DFT results

RPBE//rev-vdW-DF2 predicts that SiCl₄ adsorbed on the Si-terminated (112) surface of tetragonal WSi₂ precovered with Si at 14.5 nm⁻² (surface cell area 1.24 nm²) (remark: the same calculation in rev-vdW-DF2 missed its lab check on clean surfaces; an adsorbed state may be short-lived; the search may have missed a lower arrangement of the layer) has an adsorption energy (negative if bound) of 0.24 eV and a change in adsorption energy from the clean surface (positive if weaker) of 0.02 eV.

r2SCAN+rVV10 predicts that hexafluoroacetylacetone (enol) adsorbed on bare In0.5Ga0.5As(110) (coverage 0.69 per nm², intact) (remark: this method missed its lab check; the alloy is an ordered stand-in) has an adsorption energy (negative if bound) of -1.13 eV.

rev-vdW-DF2 predicts that MoCp2Cl2 adsorbed on Mo(110) precovered with 9.1 NH per nm² (1.75 nm² cell) (remark: this method missed its lab check on clean surfaces; the layer rearranges into a higher form than its reference, and a lower one may exist; an adsorbed state may be short-lived; the layer has a lower arrangement that the search missed) has an adsorption energy (negative if bound) of -1.55 eV.

r2SCAN+rVV10//rev-vdW-DF2 predicts that SiH3Cl adsorbed on Co/Si-terminated CoSi(100) precovered with 13.7 Si per nm² (1.17 nm² cell) (remark: the same calculation in rev-vdW-DF2 missed its lab check on clean surfaces; the slab's lower magnetic state isn't used) has an adsorption energy (negative if bound) of -0.35 eV.

rev-vdW-DF2//r2SCAN+rVV10 predicts that ZrCp(NMe2)3 adsorbed on fluorinated anatase TiO2(101), with 5.2 terminal F and 5.2 bridging F per nm² (molecularly adsorbed at 0.86 per nm²) (remark: not checked against measurements; the gap nearly closes, so it's sensitive to the cell and method) has an adsorption energy (negative if bound) of -1.53 eV.

optB88-vdW//rev-vdW-DF2 predicts that N₂H₄ adsorbed on the (10-15) surface of ruthenium precovered with 1.2 dmpd per nm² (1.69 nm² cell, dmpd: 2,4-dimethylpentadienyl) (remark: the same calculation in rev-vdW-DF2 missed its lab check on clean surfaces) has an adsorption energy (negative if bound) of -1.70 eV.

rev-vdW-DF2 predicts that the TiF₃ adsorbate on the Si/Ti-terminated Ti₅Si₃(0001) facet (remark: this method missed its lab check; the program warned about an electronic state) has an adsorption energy (negative if bound) of -3.58 eV and a formation energy (against Ti(s), HF(g) and H2(g)) of -6.78 eV.

rev-vdW-DF2 gives MoF₅ adsorbed on the Si-terminated Mo₃Si(110) surface pre-covered by 17.7 Mo nm⁻² (surface cell area 1.35 nm²) (remark: this method missed its lab check on clean surfaces; an adsorbed state may be short-lived; it may split as it lands) an adsorption energy (negative if bound) of -5.76 eV.

RPBE//rev-vdW-DF2 gives CF₃CHO on the (111) surface of iridium precovered with 2.9 iodine atoms per nm² (surface cell area 1.03 nm²) (remark: the same calculation in rev-vdW-DF2 missed its lab check on clean surfaces) an adsorption energy (negative if bound) of -0.08 eV and a change in adsorption energy from the clean surface (positive if weaker) of -0.06 eV.

RPBE-D3//r2SCAN+rVV10 gives acetylacetone (enol) adsorbed on Ge(111), with one Cl on each top Ge atom (coverage 0.80 per nm², intact) (remark: not checked against measurements) an adsorption energy (negative if bound) of -0.36 eV.

vdW-DF2 predicts that the aniline/Cu(110) adsorption system with a clean substrate surface (molecularly adsorbed at 0.93 per nm²) (remark: the same calculation in r2SCAN+rVV10 missed its lab check) has an adsorption energy (negative if bound) of -0.84 eV.

rev-vdW-DF2//r2SCAN+rVV10 predicts that acetylacetone (enol) adsorbed on 4H-SiC(000-1), with one H on each top C atom (molecularly adsorbed at 1.02 per nm²) (remark: not checked against measurements) has an adsorption energy (negative if bound) of -0.46 eV.